YAlN2 (R-3m) / PET-MAD-S 1.6 (machine-learned potential) / G_Hill: 106.2 GPa / E_VRH: 267.9 GPa / single-crystal elastic constant C11: 342.3 GPa / single-crystal elastic constant C12: 124.2 GPa / single-crystal elastic constant C13: 80.87 GPa / single-crystal elastic constant C33: 426.7 GPa
LaLi₂Al₃ (P6/mmm, hexagonal) / MACE-MPA-0 (machine-learned potential) / G_Hill: 40.64 GPa / E_VRH: 97.62 GPa / single-crystal elastic constant C11: 101.8 GPa / single-crystal elastic constant C12: 28.66 GPa / single-crystal elastic constant C13: 29.67 GPa / single-crystal elastic constant C33: 110.5 GPa
LuVHg (Fmm2) / DFT-PBEsol / G_Hill: 33.63 GPa / E_VRH: 89.10 GPa / maximum local spin moment: 2.485 Bohr magnetons / Poisson's ratio (Hill): 0.325 / longitudinal sound speed in the polycrystalline material: 3.333 km s⁻¹ / transverse elastic wave velocity in the polycrystal: 1.698 km s⁻¹
CaNb2O6 (Fm-3m) / DFT-PBE / G_Hill: 99.83 GPa / E_VRH: 254.7 GPa / single-crystal elastic constant C12: 75.10 GPa / single-crystal elastic constant C44: 68.45 GPa / Poisson's ratio (Hill): 0.276 / longitudinal sound speed in the polycrystalline material: 8.627 km s⁻¹
Sc3BBi (Pm-3m) / DFT-PBE (remark: doubtful: differences from other cells or methods may come from unequal k-meshes, smearings or other settings) / G_Hill: 61.17 GPa / E_VRH: 145.4 GPa / single-crystal elastic constant C11: 177.7 GPa / single-crystal elastic constant C12: 27.67 GPa / single-crystal elastic constant C44: 53.35 GPa / Poisson's ratio (Hill): 0.188
PdCuP (P6̄2m, hexagonal) / PET-OMat-S (machine-learned potential) / G_Hill: 14.82 GPa / E_VRH: 42.97 GPa / single-crystal elastic constant C11: 180.1 GPa / single-crystal elastic constant C12: 128.5 GPa / single-crystal elastic constant C13: 125.3 GPa / single-crystal elastic constant C33: 171.8 GPa
Ga₃P₂As (I4̄m2, tetragonal), in the unit cell of In₃P₂As / DFT-r2SCAN / G_Hill: 29.76 GPa / E_VRH: 60.33 GPa / single-crystal elastic constant C11: 68.72 GPa / single-crystal elastic constant C12: -5.07 GPa / single-crystal elastic constant C13: -0.83 GPa / single-crystal elastic constant C33: 62.06 GPa
Ag₃BiSe₃ (R3c, rhombohedral) / PET-OMat-S+D3(BJ) (machine-learned potential) / G_Hill: 12.62 GPa / E_VRH: 33.70 GPa / single-crystal elastic constant C11: 51.66 GPa / single-crystal elastic constant C12: 31.79 GPa / single-crystal elastic constant C13: 25.34 GPa / single-crystal elastic constant C33: 42.62 GPa
In3AlP2Sb2 (R3m) / SevenNet-l3i5+D3(BJ) (machine-learned potential) / G_Hill: 18.80 GPa / E_VRH: 50.31 GPa / single-crystal elastic constant C11: 79.09 GPa / single-crystal elastic constant C12: 40.59 GPa / single-crystal elastic constant C13: 33.30 GPa / single-crystal elastic constant C33: 92.99 GPa
NbMoN₂ (P3̄m1, trigonal) / MACE-MPA-0 (machine-learned potential) / G_Hill: 172.2 GPa / E_VRH: 448.3 GPa / single-crystal elastic constant C11: 572.6 GPa / single-crystal elastic constant C12: 254.2 GPa / single-crystal elastic constant C13: 244.2 GPa / single-crystal elastic constant C33: 796.1 GPa
ordered CdS₀.₅Te₀.₅ (P3m1, trigonal) / DFT-r2SCAN / G_Hill: 14.95 GPa / E_VRH: 40.60 GPa / single-crystal elastic constant C11: 68.56 GPa / single-crystal elastic constant C12: 39.20 GPa / single-crystal elastic constant C13: 33.30 GPa
In₄Al₂P₅Sb (Pm, monoclinic) / PET-OMAD-S (machine-learned potential) / G_Hill: 29.54 GPa / E_VRH: 76.86 GPa
TiPt₂Pd (P4mm, tetragonal) / EAM (force field) / G_Hill: 44.55 GPa / E_VRH: 123.9 GPa / single-crystal elastic constant C11: 275.1 GPa / single-crystal elastic constant C12: 137.1 GPa / single-crystal elastic constant C13: 167.5 GPa / single-crystal elastic constant C33: 208.0 GPa
Al₃BiAs₂O₁₂ (C2, monoclinic) / SevenNet-l3i5 (machine-learned potential) / G_Hill: 16.63 GPa / E_VRH: 41.32 GPa / Poisson's ratio (Hill): 0.242 / longitudinal sound speed in the polycrystalline material: 3.567 km s⁻¹ / transverse elastic wave velocity in the polycrystal: 2.080 km s⁻¹ / θ_D^el: 277.5 K
InGaAlP₃ (P3m1, trigonal) / PET-MAD-S 1.6 (machine-learned potential) / G_Hill: 40.97 GPa / E_VRH: 103.6 GPa / single-crystal elastic constant C11: 133.5 GPa / single-crystal elastic constant C12: 46.01 GPa / single-crystal elastic constant C13: 37.00 GPa / single-crystal elastic constant C33: 153.4 GPa
LaMn4Zn8 (I4/mmm) / PET-OMat-S (machine-learned potential) / G_Hill: 42.59 GPa / E_VRH: 82.43 GPa / single-crystal elastic constant C11: 163.1 GPa / single-crystal elastic constant C12: -29.88 GPa / single-crystal elastic constant C13: -31.43 GPa / single-crystal elastic constant C33: 100.6 GPa